DFT results

| crystal | case | functional | remark | result |
|---|---|---|---|---|
| porous OSG (SiCOH) with CH3/Si = 2/3 (Si27C18O45H54 cell) | one Xe atom, most favorable site in one cell, center to nearest glass atom 2.95 Å before insertion, shortest contact after insertion 3.23 Å for Xe–H, no thermal motion | r2SCAN+rVV10 | the glass is a bond-switching model | harmonic vibrational frequency of the guest's highest mode with the glass atoms frozen 40 cm-1; rigid-host harmonic frequency ω of guest mode 2 (in descending order of frequency) 30 cm-1; harmonic vibrational frequency of the guest's 3rd highest mode with the glass atoms frozen 20 cm-1 |
| reduced-density amorphous SiO2 | one Ar atom, single-cell bottleneck in a ring containing 9 silicon and 9 oxygen atoms, center-to-nearest-atom distance 2.61 Å in the pristine glass, closest approach 2.83 Å between Ar and O, evaluated at the transition state | r2SCAN+rVV10 | the glass is a bond-switching model | harmonic vibrational frequency of the guest's highest mode with the glass atoms frozen 170 cm-1; rigid-host harmonic frequency ω of guest mode 2 (in descending order of frequency) 40 cm-1 |
| amorphous SiCN:H with a hydrogen content of 39 at.% (simulation cell Si36N22C28H54) | one Kr atom, most favorable site in one cell, center to nearest glass atom 2.37 Å before insertion, shortest contact after insertion 2.42 Å for Kr–H, no thermal motion | r2SCAN+rVV10 | the glass is a bond-switching model | harmonic vibrational frequency of the guest's highest mode with the glass atoms frozen 90 cm-1; rigid-host harmonic frequency ω of guest mode 2 (in descending order of frequency) 80 cm-1; harmonic vibrational frequency of the guest's 3rd highest mode with the glass atoms frozen 70 cm-1 |
| hydrogenated amorphous silicon, with 10% H (modelled as H12Si108) | one CO2 molecule, at one cell's lowest site, centred 2.8 Å from the nearest atom of the undisturbed glass, closest contact O to Si 2.87 Å, at rest | r2SCAN+rVV10 | a learned potential made the glass; for the intact gas, which may also react with the glass | harmonic vibrational frequency of the guest's highest mode with the glass atoms frozen 2370 cm-1; rigid-host harmonic frequency ω of guest mode 2 (in descending order of frequency) 1330 cm-1; harmonic vibrational frequency of the guest's 3rd highest mode with the glass atoms frozen 520 cm-1; 4th highest harmonic eigenfrequency of the guest with the glass immobilised 440 cm-1; 5th highest harmonic eigenfrequency of the guest with the glass immobilised 200 cm-1; 6th highest harmonic eigenfrequency of the guest with the glass immobilised 200 cm-1 |
| amorphous organosilicate dielectric (SiCOH) containing one -CH3 group per silicon atom (simulated as Si22C22O33H66) | one triplet O2 molecule, saddle-point configuration at one amorphous cell's bottleneck, nearest atom 1.83 Å from the bottleneck center in the gas-free matrix, minimum penetrant–matrix distance O–H 2.51 Å | r2SCAN+rVV10 | the glass is a bond-switching model; the search can miss sites where the gas takes an electron or reacts; the top is approximate, as no saddle converged | harmonic vibrational frequency of the guest's highest mode with the glass atoms frozen 1630 cm-1; rigid-host harmonic frequency ω of guest mode 2 (in descending order of frequency) 140 cm-1; harmonic vibrational frequency of the guest's 3rd highest mode with the glass atoms frozen 110 cm-1; 4th highest harmonic eigenfrequency of the guest with the glass immobilised 80 cm-1; 5th highest harmonic eigenfrequency of the guest with the glass immobilised 70 cm-1 |